DFT results

IrBa$_{2}$O$_{6}$ (space group P6$_{3}$mc, no. 186); DFT-HSE06; calculated band gap: 0.00 eV
Co$_{2}$PbRbBr$_{8}$ (space group R$\bar{3}$, no. 148); DFT-HSE06; calculated band gap: 0.21 eV
CaSiTeO$_{6}$ (space group P$\bar{3}$1c, no. 163); DFT-HSE06; calculated band gap: 5.51 eV
Cr$_{2}$MnMgSe$_{6}$ (space group R3, no. 146); DFT-HSE06; calculated band gap: 0.00 eV
Ba$_{7}$HfB$_{6}$O$_{18}$ (space group R$\bar{3}$, no. 148); DFT-HSE06; calculated band gap: 6.00 eV
Er<sub>4</sub>PdGa<sub>12</sub> (space group Im-3m); DFT-r2SCAN (remark: 4f levels left out); calculated band gap: 0.00 eV
Pd$_{9}$Mg$_{2}$Sb (space group P4/mmm, no. 123); DFT-r2SCAN; calculated band gap: 0.00 eV
PbAgRbCl$_{6}$ (space group P312, no. 149); r2SCAN+rVV10; calculated band gap: 0.71 eV
ScKP$_{2}$S$_{6}$ (space group Fdd2, no. 43); r2SCAN+rVV10; calculated band gap: 2.98 eV
C$_{14}$H$_{12}$N$_{4}$O$_{3}$ (space group P$\bar{1}$, no. 2); DFT-HSE06; calculated band gap: 4.07 eV
PtCa$_{2}$BaO$_{5}$ (space group Immm, no. 71); DFT-HSE06; calculated band gap: 1.62 eV
MgCd7Te8 (space group F-43m); GW (G₀W₀@r2SCAN); calculated band gap: 1.99 eV
C$_{14}$H$_{12}$F$_{2}$N$_{2}$O$_{3}$ (space group P$\bar{1}$, no. 2); DFT-HSE06; calculated band gap: 4.15 eV
V$_{2}$Mn$_{2}$MgO$_{8}$ (space group Amm2, no. 38); DFT-HSE06; calculated band gap: 3.37 eV
NpSr$_{5}$N$_{5}$ (space group C2, no. 5); DFT-HSE06; calculated band gap: 1.52 eV
Na2AlBr5 (space group Cmcm); DFT-HSE06; calculated band gap: 4.11 eV